Relaxed structures from a DFT study of these cases:
- the reaction Ru(EtCp)2 → C14H17Ru* + H* (by C-H scission; Ru(EtCp)2 = bis(ethylcyclopentadienyl)ruthenium) at a full inhibitor layer of (dimethylamino)dimethyl(3,3,3-trifluoropropyl)silane (bound by SiMe2(C2H4CF3)(NMe2) → SiC7H15NF3* + ½ H2; 1.9 per nm²) on bare Ru(0001)
- the reaction [C7H15F3NSi]* + Ru(EtCp)2 → EtCp* + [C7H15F3NSi]Ru(EtCp)* (Ru(EtCp)2 = bis(ethylcyclopentadienyl)ruthenium) at a full inhibitor layer of (dimethylamino)dimethyl(3,3,3-trifluoropropyl)silane (bound by SiMe2(C2H4CF3)(NMe2) → SiC7H15NF3* + ½ H2; 1.9 per nm²) on bare Ru(0001)
- bis(ethylcyclopentadienyl)ruthenium adsorbed on a full inhibitor layer of (dimethylamino)dimethyl(3,3,3-trifluoropropyl)silane (bound by SiMe2(C2H4CF3)(NMe2) → SiC7H15NF3* + ½ H2; 1.9 per nm²), less one molecule per cell, on bare Ru(0001)
- the reaction Ru(EtCp)2 → C14H17Ru* + H* (by C-H scission; Ru(EtCp)2 = bis(ethylcyclopentadienyl)ruthenium) at a full inhibitor layer of (dimethylamino)dimethyl(3,3,3-trifluoropropyl)silane (bound by SiMe2(C2H4CF3)(NMe2) → SiC7H15NF3* + ½ H2; 1.9 per nm²), less one molecule per cell, on bare Ru(0001)

They can include metastable forms and reference structures, such as a clean host or a free molecule. Learned potentials proposed many of the starting structures, and made any amorphous part.

A slab (C35F9H63N3Ru101Si3), relaxed in r2SCAN+rVV10 with the first 50 atoms held:
214
Lattice="13.485 0 0 -6.7425 11.6784 0 0 0 30" pbc="T T F"
Ru 0 1.557 6
Ru 2.697 1.557 6
Ru 5.394 1.557 6
Ru 8.091 1.557 6
Ru 10.788 1.557 6
Ru -1.349 3.893 6
Ru 1.348 3.893 6
Ru 4.045 3.893 6
Ru 6.742 3.893 6
Ru 9.439 3.893 6
Ru -2.697 6.229 6
Ru 0 6.229 6
Ru 2.697 6.229 6
Ru 5.394 6.229 6
Ru 8.091 6.229 6
Ru -4.046 8.564 6
Ru -1.349 8.564 6
Ru 1.348 8.564 6
Ru 4.045 8.564 6
Ru 6.742 8.564 6
Ru -5.394 10.9 6
Ru -2.697 10.9 6
Ru 0 10.9 6
Ru 2.697 10.9 6
Ru 5.394 10.9 6
Ru 1.348 0.779 8.126
Ru 4.045 0.779 8.126
Ru 6.742 0.779 8.126
Ru 9.439 0.779 8.126
Ru 12.136 0.779 8.126
Ru 0 3.114 8.126
Ru 2.697 3.114 8.126
Ru 5.394 3.114 8.126
Ru 8.091 3.114 8.126
Ru 10.788 3.114 8.126
Ru -1.349 5.45 8.126
Ru 1.348 5.45 8.126
Ru 4.045 5.45 8.126
Ru 6.742 5.45 8.126
Ru 9.439 5.45 8.126
Ru -2.697 7.786 8.126
Ru 0 7.786 8.126
Ru 2.697 7.786 8.126
Ru 5.394 7.786 8.126
Ru 8.091 7.786 8.126
Ru -4.046 10.121 8.126
Ru -1.349 10.121 8.126
Ru 1.348 10.121 8.126
Ru 4.045 10.121 8.126
Ru 6.742 10.121 8.126
Ru -0.004 1.559 10.239
Ru 2.706 1.565 10.249
Ru 5.394 1.554 10.226
Ru 8.101 1.555 10.226
Ru 4.035 3.884 10.248
Ru 9.444 3.893 10.206
Ru -2.714 6.214 10.24
Ru -0.006 6.22 10.242
Ru 2.694 6.242 10.243
Ru 5.388 6.244 10.239
Ru -4.047 8.557 10.247
Ru -1.351 8.569 10.243
Ru 1.359 8.581 10.249
Ru 4.049 8.565 10.227
Ru -5.398 10.899 10.236
Ru 0.005 10.884 10.249
Ru 10.789 1.586 10.282
Ru -1.366 3.89 10.252
Ru 1.362 3.88 10.277
Ru 6.748 3.887 10.255
Ru 8.101 6.23 10.292
Ru 6.755 8.566 10.263
Ru -2.696 10.899 10.257
Ru 2.693 10.887 10.255
Ru 5.395 10.899 10.262
Ru 9.441 0.739 12.281
Ru 12.139 0.743 12.326
Ru 1.35 0.771 12.273
Ru 4.07 0.762 12.277
Ru 6.743 0.796 12.283
Ru 0.029 3.093 12.307
Ru -1.341 5.471 12.307
Ru 1.349 5.456 12.28
Ru 4.067 5.461 12.294
Ru 6.702 5.473 12.296
Ru -0.002 7.748 12.285
Ru -2.66 7.779 12.281
Ru 2.652 7.781 12.337
Ru 5.38 7.811 12.281
Ru -4.031 10.143 12.28
Ru -1.382 10.134 12.286
Ru 4.055 10.103 12.282
Ru 6.726 10.132 12.279
Ru 2.687 3.062 12.4
Ru 8.071 3.066 12.35
Ru 5.371 3.173 12.372
Ru 8.105 7.848 12.405
Ru 1.336 10.159 12.398
Ru 9.42 5.511 12.487
Ru 10.833 3.03 12.631
H 6.751 2.323 13.375
H -1.199 4.001 13.376
C 9.304 3.904 13.646
C 5.112 4.537 14.054
C 1.432 7.318 14.08
H 4.346 5.411 14.161
H 0.299 7.504 14.187
H 12.046 0.359 14.379
H 6.056 4.993 14.431
H 1.526 6.303 14.503
H 1.623 1.09 14.616
N 8.259 8.051 14.633
C 11.023 2.274 14.68
H 9.172 3.774 14.716
Si 9.138 6.427 14.667
H -3.464 9.236 14.712
H 4.313 9.495 14.737
N 1.178 10.121 14.71
H -0.743 10.994 14.706
H 3.356 0.79 14.805
N 2.791 2.845 14.779
H 0.743 3.365 14.832
H -0.752 9.234 14.825
H 8.032 0.535 14.939
H -0.403 1.668 14.95
H 10.036 1.878 14.936
H 6.291 7.315 14.86
H 6.453 9.075 14.9
H -4.99 10.131 14.858
H -2.074 7.46 14.969
H 2.856 11.381 14.975
C 12.078 1.261 15.065
C 2.536 1.434 15.131
C -4.47 9.205 15.14
H 5.485 1.229 15.249
H 1.844 4.689 15.188
C 6.918 8.136 15.216
C -0.229 10.135 15.156
H 11.173 3.176 15.283
C 1.673 3.628 15.345
Si 2.017 8.622 15.277
C 1.814 11.318 15.289
Si 4.393 3.454 15.393
H 6.566 2.532 15.526
H -2.129 5.81 15.529
C -2.694 6.75 15.524
C 3.816 8.967 15.558
H 4.326 8.007 15.676
C 5.62 2.106 15.885
H 7.155 5.421 15.965
H 2.373 1.312 16.209
C 8.206 5.636 16.166
H -4.389 9.17 16.237
H -0.298 10.219 16.248
H 6.947 8.123 16.315
C 11.936 0.681 16.444
H 1.558 3.435 16.414
H 1.778 11.286 16.388
H 8.491 3.494 16.51
H 3.953 9.539 16.482
H 3.504 5.434 16.627
H -2.812 7.095 16.557
H -6.362 11.243 16.671
H 0.168 6.492 16.784
H -0.703 8.012 16.805
H 9.909 4.45 16.909
C 4.09 4.548 16.889
C 8.815 4.454 16.922
H 8.198 6.489 16.857
C 1.453 8.227 17.047
H 9.91 1.334 17.145
F -2.305 11.455 17.149
C 6.157 11.504 17.078
C 0.141 7.483 17.246
C 10.799 0.748 17.315
C 5.845 1.689 17.34
H 5.056 4.901 17.26
H 6.772 1.111 17.42
H -0.364 4.229 17.468
H 2.27 7.645 17.491
H 1.44 9.169 17.61
H 3.585 4.048 17.718
C 4.778 0.82 17.941
H 5.951 2.548 18.005
F 3.631 1.506 18.176
H 1.715 2.669 18.27
C -0.327 3.603 18.347
C 5.61 11.032 18.31
Ru 12.512 1.521 18.396
C 8.418 4.445 18.374
F 7.08 4.584 18.547
C 4.306 11.603 18.458
C -0.209 7.284 18.696
C 0.765 2.781 18.763
F -1.39 6.642 18.835
F 8.76 3.287 18.981
H 6.094 10.366 19.009
F 5.164 0.307 19.12
F 8.998 5.442 19.068
C -1.371 3.461 19.31
H 11.164 3.967 19.297
F -0.329 8.461 19.348
H 3.635 11.448 19.29
F 0.716 6.562 19.357
C 0.404 2.118 19.979
H 1.842 0.562 20.108
C -0.919 2.55 20.313
C 1.295 1.226 20.782
H 2.927 2.641 20.987
H 12.001 2.23 21.176
H 0.682 0.59 21.426
C 2.29 2.026 21.625
H 2.932 1.363 22.206
H 1.77 2.692 22.316

A slab (C28F6H48N2Ru101Si2), relaxed in r2SCAN+rVV10 with the first 50 atoms held:
187
Lattice="13.485 0 0 -6.7425 11.6784 0 0 0 27.5" pbc="T T F"
Ru 0 1.557 6
Ru 2.697 1.557 6
Ru 5.394 1.557 6
Ru 8.091 1.557 6
Ru 10.788 1.557 6
Ru -1.349 3.893 6
Ru 1.348 3.893 6
Ru 4.045 3.893 6
Ru 6.742 3.893 6
Ru 9.439 3.893 6
Ru -2.697 6.229 6
Ru 0 6.229 6
Ru 2.697 6.229 6
Ru 5.394 6.229 6
Ru 8.091 6.229 6
Ru -4.046 8.564 6
Ru -1.349 8.564 6
Ru 1.348 8.564 6
Ru 4.045 8.564 6
Ru 6.742 8.564 6
Ru -5.394 10.9 6
Ru -2.697 10.9 6
Ru 0 10.9 6
Ru 2.697 10.9 6
Ru 5.394 10.9 6
Ru 1.348 0.779 8.126
Ru 4.045 0.779 8.126
Ru 6.742 0.779 8.126
Ru 9.439 0.779 8.126
Ru 12.136 0.779 8.126
Ru 0 3.114 8.126
Ru 2.697 3.114 8.126
Ru 5.394 3.114 8.126
Ru 8.091 3.114 8.126
Ru 10.788 3.114 8.126
Ru -1.349 5.45 8.126
Ru 1.348 5.45 8.126
Ru 4.045 5.45 8.126
Ru 6.742 5.45 8.126
Ru 9.439 5.45 8.126
Ru -2.697 7.786 8.126
Ru 0 7.786 8.126
Ru 2.697 7.786 8.126
Ru 5.394 7.786 8.126
Ru 8.091 7.786 8.126
Ru -4.046 10.121 8.126
Ru -1.349 10.121 8.126
Ru 1.348 10.121 8.126
Ru 4.045 10.121 8.126
Ru 6.742 10.121 8.126
Ru 2.692 1.559 10.212
Ru 5.395 1.554 10.221
Ru -1.343 3.889 10.249
Ru 2.7 6.23 10.242
Ru -5.403 10.901 10.242
Ru -2.703 10.901 10.212
Ru 2.695 10.897 10.237
Ru 8.091 1.541 10.252
Ru 0.006 1.56 10.256
Ru 10.797 1.562 10.252
Ru 1.343 3.875 10.262
Ru 4.037 3.882 10.258
Ru 6.744 3.902 10.25
Ru 9.444 3.905 10.255
Ru -2.705 6.23 10.262
Ru 0.003 6.227 10.263
Ru 5.397 6.23 10.255
Ru 8.091 6.236 10.267
Ru -4.05 8.55 10.256
Ru -1.338 8.577 10.272
Ru 1.354 8.574 10.262
Ru 4.047 8.568 10.253
Ru 6.746 8.563 10.252
Ru 0.009 10.897 10.252
Ru 5.392 10.899 10.255
Ru 4.062 0.729 12.28
Ru 1.366 0.764 12.274
Ru 9.472 0.774 12.291
Ru 12.138 0.76 12.291
Ru 5.408 3.133 12.322
Ru 8.129 3.115 12.276
Ru 10.779 3.104 12.274
Ru 1.368 5.426 12.297
Ru 6.72 5.449 12.294
Ru -1.352 5.455 12.277
Ru 4.083 5.454 12.289
Ru -2.661 7.779 12.293
Ru -0.007 7.824 12.339
Ru 2.738 7.804 12.299
Ru 5.374 7.791 12.283
Ru -4.053 10.139 12.273
Ru -1.34 10.1 12.347
Ru 4.032 10.123 12.293
Ru 6.73 10.15 12.286
Ru 6.815 0.794 12.385
Ru -0.028 3.07 12.404
Ru 2.657 3.156 12.354
Ru 9.436 5.46 12.38
Ru 8.07 7.822 12.394
Ru 1.364 10.075 12.367
C 5.603 1.627 14.061
H 5.418 2.748 14.216
C 2.431 4.319 14.172
H 1.862 5.323 14.154
C 4.51 0.686 14.349
H 0.469 6.641 14.375
H 8.066 2.862 14.507
C 9.499 5.474 14.542
H -4.439 9.986 14.505
H 9.689 0.889 14.637
C 6.856 1.081 14.577
H 12.05 1.255 14.65
H 11.306 3.46 14.629
H 3.399 4.655 14.597
H 6.619 4.904 14.624
H 2.967 7.811 14.634
Ru -0.368 9.532 14.583
H 3.575 1.092 14.698
N 8.052 8.122 14.67
H 6.758 9.794 14.725
N -0.149 2.928 14.755
H 5.937 8.232 14.809
H -3.357 8.597 14.772
H 0.268 0.846 14.9
H 9.341 4.443 14.887
H -1.076 4.827 14.859
H -2.976 5.733 14.864
C 0.233 7.461 15.045
C -4.324 9.02 15.04
C 6.821 8.776 15.145
H 3.128 10.226 15.125
C -0.511 1.558 15.169
C 7.892 1.993 15.177
C -1.272 3.792 15.151
C -1.649 11.272 15.163
H 5.752 6.241 15.301
Si 8.271 6.491 15.443
H -1.974 7.209 15.352
C -0.256 11.561 15.362
C 9.211 1.337 15.525
Si 1.417 3.493 15.494
C 6.608 5.589 15.492
C -1.063 7.723 15.607
C 2.683 8.186 15.637
C 1.2 8.269 15.743
H 2.147 1.135 15.809
H 9.912 2.061 15.946
H 4.473 9.375 15.898
C 3.392 9.502 15.901
H -2.281 10.873 15.948
H 7.475 2.424 16.098
H -4.34 9.255 16.112
H 9.072 0.533 16.249
H -1.464 3.754 16.233
H 6.812 8.86 16.242
H -0.713 1.506 16.251
H 3.355 2.282 16.337
H 3.03 7.418 16.339
H 0.223 11.463 16.329
C 2.282 2.062 16.369
H 5.798 3.821 16.491
H 0.506 5.598 16.549
C -0.897 8.701 16.622
C 6.334 4.742 16.744
C 0.484 9.013 16.707
C 0.997 4.684 16.883
H 3.117 9.917 16.874
C 8.868 6.836 17.199
H -3.58 7.178 17.185
H -1.681 9.132 17.226
H 7.244 4.443 17.267
F 4.193 5.583 17.268
H 1.924 4.975 17.381
H 0.918 9.732 17.384
H 0.354 4.221 17.637
C 5.458 5.442 17.741
H 8.274 7.577 17.738
F -4.512 11.155 17.719
C 1.882 1.821 17.823
H 8.854 5.918 17.793
H 0.808 1.654 17.94
F 5.884 6.681 18.055
F 3.908 0.699 18.344
C 2.563 0.607 18.394
H 2.151 2.663 18.463
F 5.358 4.752 18.894
F 2.228 0.399 19.681

A slab (C28F6H48N2Ru101Si2), relaxed in r2SCAN+rVV10 with the first 50 atoms held:
187
Lattice="13.485 0 0 -6.7425 11.6784 0 0 0 27.5" pbc="T T F"
Ru 0 1.557 6
Ru 2.697 1.557 6
Ru 5.394 1.557 6
Ru 8.091 1.557 6
Ru 10.788 1.557 6
Ru -1.349 3.893 6
Ru 1.348 3.893 6
Ru 4.045 3.893 6
Ru 6.742 3.893 6
Ru 9.439 3.893 6
Ru -2.697 6.229 6
Ru 0 6.229 6
Ru 2.697 6.229 6
Ru 5.394 6.229 6
Ru 8.091 6.229 6
Ru -4.046 8.564 6
Ru -1.349 8.564 6
Ru 1.348 8.564 6
Ru 4.045 8.564 6
Ru 6.742 8.564 6
Ru -5.394 10.9 6
Ru -2.697 10.9 6
Ru 0 10.9 6
Ru 2.697 10.9 6
Ru 5.394 10.9 6
Ru 1.348 0.779 8.126
Ru 4.045 0.779 8.126
Ru 6.742 0.779 8.126
Ru 9.439 0.779 8.126
Ru 12.136 0.779 8.126
Ru 0 3.114 8.126
Ru 2.697 3.114 8.126
Ru 5.394 3.114 8.126
Ru 8.091 3.114 8.126
Ru 10.788 3.114 8.126
Ru -1.349 5.45 8.126
Ru 1.348 5.45 8.126
Ru 4.045 5.45 8.126
Ru 6.742 5.45 8.126
Ru 9.439 5.45 8.126
Ru -2.697 7.786 8.126
Ru 0 7.786 8.126
Ru 2.697 7.786 8.126
Ru 5.394 7.786 8.126
Ru 8.091 7.786 8.126
Ru -4.046 10.121 8.126
Ru -1.349 10.121 8.126
Ru 1.348 10.121 8.126
Ru 4.045 10.121 8.126
Ru 6.742 10.121 8.126
Ru 2.686 1.557 10.208
Ru 5.388 1.56 10.215
Ru 8.097 1.551 10.234
Ru -4.049 8.556 10.246
Ru -5.395 10.897 10.243
Ru 2.71 10.906 10.21
Ru 0.008 1.556 10.253
Ru 10.801 1.563 10.252
Ru -1.338 3.888 10.253
Ru 1.348 3.873 10.254
Ru 4.041 3.881 10.262
Ru 6.742 3.897 10.256
Ru 9.445 3.904 10.256
Ru -2.709 6.228 10.256
Ru 0.002 6.229 10.255
Ru 2.699 6.236 10.259
Ru 5.397 6.231 10.26
Ru 8.086 6.233 10.258
Ru -1.341 8.582 10.282
Ru 1.352 8.575 10.252
Ru 4.043 8.558 10.263
Ru 6.743 8.557 10.26
Ru -2.686 10.898 10.252
Ru -0.003 10.896 10.256
Ru 5.401 10.892 10.258
Ru 1.371 0.754 12.272
Ru 4.05 0.758 12.273
Ru 9.48 0.768 12.273
Ru 12.127 0.755 12.291
Ru 2.681 3.137 12.342
Ru 5.414 3.117 12.31
Ru 8.115 3.128 12.282
Ru 10.787 3.094 12.276
Ru 1.353 5.416 12.289
Ru 4.087 5.439 12.302
Ru 6.721 5.439 12.298
Ru -1.336 5.488 12.276
Ru -2.674 7.773 12.288
Ru -0.046 7.793 12.334
Ru 2.688 7.809 12.348
Ru 5.377 7.786 12.298
Ru -4.063 10.123 12.276
Ru 4.063 10.121 12.295
Ru 6.739 10.135 12.288
Ru 1.385 10.157 12.316
Ru 6.834 0.8 12.363
Ru -0.02 3.05 12.404
Ru 9.452 5.451 12.354
Ru 8.078 7.802 12.398
Ru -1.333 10.131 12.504
C 2.425 4.343 14.114
H 1.683 5.221 14.149
C 4.843 0.052 14.215
C 5.723 1.248 14.171
H 5.353 2.262 14.417
C 7.071 0.831 14.533
H 7.956 2.775 14.526
H 3.349 4.784 14.537
C 9.748 5.454 14.477
H 2.873 7.052 14.529
Ru 0.786 9.2 14.478
H -4.218 9.87 14.513
H 3.828 0.113 14.596
N -0.035 2.802 14.744
H -2.738 5.836 14.73
N 8.232 8.03 14.703
H -3.161 8.436 14.708
H 0.338 0.703 14.791
H 12.116 1.163 14.766
H 11.422 3.314 14.754
H 9.701 4.421 14.844
H 6.915 9.678 14.826
C -1.106 10.629 14.811
H 9.087 1.485 14.892
H 0.237 6.356 14.909
H -0.975 4.689 14.952
H 6.116 5.968 14.976
H 6.142 8.104 15.021
C -4.106 8.893 15.026
C 8.06 1.822 15.089
C 2.116 7.589 15.1
H 4.236 9.313 15.083
C -0.379 1.431 15.17
C -1.136 3.649 15.233
C 0.21 11.164 15.154
C 7.035 8.677 15.267
H 2.283 0.931 15.42
Si 1.582 3.311 15.41
H 6.957 4.503 15.379
Si 8.52 6.398 15.441
C 0.765 7.168 15.377
H -1.635 9.987 15.503
H 3.616 2.038 15.614
C 6.853 5.55 15.675
H 3.176 11.423 15.828
C 2.41 8.716 15.942
C 2.601 1.827 15.957
H -4.061 9.106 16.1
C 3.748 9.362 16.066
H 0.487 11.169 16.202
H -0.438 1.365 16.269
H -1.26 3.577 16.322
C 0.249 7.997 16.403
H 7.121 8.791 16.359
C 3.717 10.803 16.546
C 7.889 2.13 16.578
F 4.062 5.997 16.608
H 4.731 11.195 16.639
F 4.719 3.933 16.719
H 4.359 8.755 16.75
C 1.249 8.937 16.737
H 6.869 2.454 16.796
H 0.617 5.158 16.836
H -0.747 7.95 16.818
H 8.581 2.92 16.884
C 1.213 4.261 16.991
C 6.337 5.627 17.112
H -3.238 7.084 17.105
H 8.098 1.252 17.192
C 4.918 5.168 17.242
C 9.225 6.704 17.169
F -3.404 10.981 17.283
F 4.883 0.813 17.462
C 2.631 1.561 17.461
H 2.144 4.578 17.463
H 6.354 6.647 17.507
H 1.138 9.723 17.469
H 3.236 10.899 17.523
H 0.683 3.629 17.711
H 9.279 5.748 17.699
C 3.627 0.503 17.843
H 1.662 1.229 17.841
H 6.936 5.012 17.786
H 8.654 7.392 17.799
H 2.912 2.454 18.021
F 4.513 5.105 18.529
F 3.66 0.305 19.177

A slab (C14F6H30N2Ru100Si2), relaxed in r2SCAN+rVV10 with the first 50 atoms held:
154
Lattice="13.485 0 0 -6.7425 11.6784 0 0 0 25" pbc="T T F"
Ru 0 1.557 6
Ru 2.697 1.557 6
Ru 5.394 1.557 6
Ru 8.091 1.557 6
Ru 10.788 1.557 6
Ru -1.349 3.893 6
Ru 1.348 3.893 6
Ru 4.045 3.893 6
Ru 6.742 3.893 6
Ru 9.439 3.893 6
Ru -2.697 6.229 6
Ru 0 6.229 6
Ru 2.697 6.229 6
Ru 5.394 6.229 6
Ru 8.091 6.229 6
Ru -4.046 8.564 6
Ru -1.349 8.564 6
Ru 1.348 8.564 6
Ru 4.045 8.564 6
Ru 6.742 8.564 6
Ru -5.394 10.9 6
Ru -2.697 10.9 6
Ru 0 10.9 6
Ru 2.697 10.9 6
Ru 5.394 10.9 6
Ru 1.348 0.779 8.126
Ru 4.045 0.779 8.126
Ru 6.742 0.779 8.126
Ru 9.439 0.779 8.126
Ru 12.136 0.779 8.126
Ru 0 3.114 8.126
Ru 2.697 3.114 8.126
Ru 5.394 3.114 8.126
Ru 8.091 3.114 8.126
Ru 10.788 3.114 8.126
Ru -1.349 5.45 8.126
Ru 1.348 5.45 8.126
Ru 4.045 5.45 8.126
Ru 6.742 5.45 8.126
Ru 9.439 5.45 8.126
Ru -2.697 7.786 8.126
Ru 0 7.786 8.126
Ru 2.697 7.786 8.126
Ru 5.394 7.786 8.126
Ru 8.091 7.786 8.126
Ru -4.046 10.121 8.126
Ru -1.349 10.121 8.126
Ru 1.348 10.121 8.126
Ru 4.045 10.121 8.126
Ru 6.742 10.121 8.126
Ru 2.699 1.554 10.226
Ru 4.045 3.882 10.25
Ru 9.438 3.895 10.247
Ru 2.695 6.237 10.246
Ru -4.049 8.559 10.247
Ru 1.351 8.563 10.249
Ru -5.394 10.897 10.25
Ru 0.001 10.9 10.25
Ru 2.695 10.901 10.246
Ru 0.004 1.562 10.255
Ru 5.395 1.558 10.253
Ru 8.091 1.555 10.252
Ru 10.789 1.559 10.255
Ru -1.338 3.887 10.259
Ru 1.34 3.884 10.252
Ru 6.742 3.898 10.255
Ru -2.714 6.224 10.254
Ru -0.008 6.232 10.255
Ru 5.397 6.23 10.261
Ru 8.082 6.234 10.259
Ru -1.344 8.573 10.255
Ru 4.044 8.561 10.256
Ru 6.745 8.563 10.259
Ru -2.693 10.902 10.26
Ru 5.392 10.902 10.254
Ru 1.368 0.758 12.278
Ru 4.057 0.784 12.298
Ru 6.745 0.789 12.306
Ru 9.438 0.778 12.303
Ru 12.118 0.764 12.296
Ru 5.433 3.097 12.305
Ru 8.088 3.094 12.298
Ru 10.774 3.082 12.287
Ru 2.7 3.165 12.323
Ru 4.057 5.434 12.324
Ru 6.724 5.431 12.305
Ru 9.451 5.444 12.337
Ru -1.355 5.486 12.292
Ru 1.363 5.467 12.31
Ru -2.644 7.795 12.277
Ru -0.003 7.805 12.303
Ru 2.703 7.824 12.305
Ru 5.371 7.796 12.297
Ru -4.034 10.146 12.297
Ru -1.331 10.137 12.303
Ru 1.354 10.114 12.305
Ru 4.043 10.121 12.299
Ru 6.721 10.141 12.286
Ru 0.008 3.056 12.408
Ru 8.088 7.813 12.394
C 2.547 4.523 14.028
H 1.747 5.351 14.186
H 3.469 4.997 14.441
C 9.958 5.555 14.405
H -4.388 9.984 14.483
H -2.537 5.996 14.61
N 0.196 2.856 14.718
N 8.235 8.044 14.675
H 0.55 0.756 14.808
H 2.804 1.036 14.783
H 9.97 4.534 14.808
H -3.206 8.666 14.761
H 6.765 9.558 14.807
H 12.33 1.232 14.861
H -1.797 3.474 14.866
H 6.366 5.739 14.897
H -0.622 4.795 14.984
H 6.13 7.92 14.988
C -4.205 9.027 15.018
C -0.146 1.501 15.202
C 6.972 8.568 15.237
H 3.999 2.188 15.279
Si 1.882 3.301 15.274
C -0.828 3.764 15.276
Si 8.694 6.436 15.399
C 3.002 1.809 15.535
H 7.322 4.395 15.456
C 7.114 5.451 15.652
H -4.226 9.27 16.087
F -2.415 11.024 16.189
H -0.139 1.465 16.302
H 7.045 8.683 16.329
H -0.877 3.697 16.37
F 4.295 5.981 16.438
F 4.927 3.921 16.709
C 3.031 1.194 16.932
C 1.635 4.117 16.946
H 1.169 5.1 16.856
H -3.092 7.268 17.026
C 4.232 0.306 17.133
H 2.146 0.581 17.123
F 5.384 0.997 17.104
C 6.54 5.62 17.062
C 9.415 6.79 17.103
C 5.113 5.182 17.16
H 6.55 6.658 17.4
H 2.588 4.256 17.451
H 1.008 3.509 17.606
H 9.566 5.835 17.615
H 3.082 1.95 17.718
H 7.108 5.04 17.792
H 8.791 7.41 17.752
F -2.562 11.353 18.329
F 4.66 5.212 18.432

A slab (C14F6H30N2Ru100Si2), relaxed in r2SCAN+rVV10 with the first 50 atoms held:
154
Lattice="13.485 0 0 -6.7425 11.6784 0 0 0 25" pbc="T T F"
Ru 0 1.557 6
Ru 2.697 1.557 6
Ru 5.394 1.557 6
Ru 8.091 1.557 6
Ru 10.788 1.557 6
Ru -1.349 3.893 6
Ru 1.348 3.893 6
Ru 4.045 3.893 6
Ru 6.742 3.893 6
Ru 9.439 3.893 6
Ru -2.697 6.229 6
Ru 0 6.229 6
Ru 2.697 6.229 6
Ru 5.394 6.229 6
Ru 8.091 6.229 6
Ru -4.046 8.564 6
Ru -1.349 8.564 6
Ru 1.348 8.564 6
Ru 4.045 8.564 6
Ru 6.742 8.564 6
Ru -5.394 10.9 6
Ru -2.697 10.9 6
Ru 0 10.9 6
Ru 2.697 10.9 6
Ru 5.394 10.9 6
Ru 1.348 0.779 8.126
Ru 4.045 0.779 8.126
Ru 6.742 0.779 8.126
Ru 9.439 0.779 8.126
Ru 12.136 0.779 8.126
Ru 0 3.114 8.126
Ru 2.697 3.114 8.126
Ru 5.394 3.114 8.126
Ru 8.091 3.114 8.126
Ru 10.788 3.114 8.126
Ru -1.349 5.45 8.126
Ru 1.348 5.45 8.126
Ru 4.045 5.45 8.126
Ru 6.742 5.45 8.126
Ru 9.439 5.45 8.126
Ru -2.697 7.786 8.126
Ru 0 7.786 8.126
Ru 2.697 7.786 8.126
Ru 5.394 7.786 8.126
Ru 8.091 7.786 8.126
Ru -4.046 10.121 8.126
Ru -1.349 10.121 8.126
Ru 1.348 10.121 8.126
Ru 4.045 10.121 8.126
Ru 6.742 10.121 8.126
Ru 2.697 1.552 10.225
Ru 4.044 3.881 10.248
Ru 9.441 3.898 10.249
Ru 2.698 6.237 10.246
Ru -4.052 8.561 10.246
Ru 1.35 8.564 10.247
Ru 0 10.898 10.249
Ru 2.695 10.902 10.246
Ru 0.006 1.563 10.259
Ru 5.393 1.559 10.252
Ru 8.091 1.556 10.253
Ru 10.789 1.559 10.256
Ru -1.339 3.886 10.255
Ru 1.341 3.882 10.25
Ru 6.741 3.895 10.255
Ru -2.71 6.227 10.258
Ru -0.007 6.233 10.251
Ru 5.393 6.234 10.258
Ru 8.088 6.234 10.265
Ru -1.343 8.572 10.255
Ru 4.045 8.563 10.255
Ru 6.745 8.563 10.257
Ru -5.393 10.899 10.253
Ru -2.692 10.901 10.257
Ru 5.394 10.904 10.258
Ru 1.372 0.763 12.288
Ru 4.053 0.782 12.299
Ru 6.74 0.785 12.307
Ru 9.437 0.778 12.303
Ru 12.123 0.766 12.301
Ru 5.426 3.082 12.302
Ru 8.089 3.08 12.294
Ru 10.771 3.085 12.287
Ru 2.701 3.155 12.332
Ru 4.047 5.434 12.319
Ru 6.718 5.433 12.306
Ru 9.45 5.434 12.344
Ru -1.342 5.48 12.286
Ru 1.363 5.473 12.301
Ru -2.65 7.795 12.281
Ru -0.005 7.803 12.302
Ru 2.704 7.826 12.303
Ru 5.36 7.809 12.292
Ru -1.333 10.136 12.3
Ru 1.355 10.114 12.304
Ru 4.043 10.123 12.301
Ru 6.729 10.143 12.294
Ru -4.036 10.153 12.293
Ru -0.002 3.074 12.412
Ru 8.094 7.814 12.386
C 2.566 4.524 14.008
H 1.788 5.379 14.156
H 3.495 4.984 14.434
H 6.186 5.926 14.387
C 9.677 5.368 14.472
H -4.052 9.751 14.563
N 0.117 3.007 14.724
N 8.249 7.979 14.652
H -3.118 8.227 14.665
H -1.832 3.761 14.832
H 9.608 4.329 14.825
H -2.82 5.744 14.765
H 7.06 9.723 14.803
H 0.279 0.888 14.893
H 12.113 1.52 14.902
H -0.576 5.013 14.87
H 6.158 8.208 14.952
C -4.024 8.74 15.012
H 2.353 0.968 15.078
H 6.822 4.46 15.107
C -0.846 4.012 15.222
C 7.093 8.706 15.219
C -0.348 1.703 15.252
Si 1.819 3.374 15.278
C 6.701 5.532 15.294
H 3.78 1.903 15.36
Si 8.401 6.316 15.377
C 2.743 1.788 15.69
H 4.734 5.995 16.143
H -3.951 8.885 16.094
H -0.897 4.017 16.318
H 7.176 8.794 16.31
H -0.358 1.703 16.352
C 5.749 5.762 16.479
F 5.106 3.498 16.676
H 1.278 5.369 16.672
F -2.779 11.13 16.838
C 1.667 4.367 16.866
F -4.938 10.944 16.968
H 6.062 6.585 17.126
C 2.698 1.434 17.183
C 8.906 6.54 17.173
H -3.547 6.893 17.242
H 2.657 4.48 17.314
C 5.642 4.545 17.349
C -3.868 11.646 17.433
H 1.027 3.905 17.621
H 1.746 1.69 17.652
H 3.477 1.961 17.735
H 8.865 5.569 17.671
F 6.832 4.128 17.818
H 8.283 7.228 17.751
F 4.851 4.76 18.422
F -3.774 11.364 18.748
